* cubic sodium hydride in F-43m: DFT (r2SCAN) highest piezoelectric coupling k² for thickness-longitudinal vibration 9.6 %, largest d33 over all crystal orientations 16.0 pC/N, largest e33 over all crystal orientations 0.44 C m⁻², highest e31,f of a substrate-clamped film 0.38 C m⁻², g33,max 263.4 mV m/N, maximum energy harvesting figure of merit e31,f²/ε 2.9 GPa